Q: What does HSE06 give for Se moving between two O atoms bonded to the same Si⁴⁺ at the Si(001)/SiO<sub>2</sub> interface (model A, around site 22, with Si–O–Si angles of 148° and 130°)?
A: The migration barrier is 0.67 eV.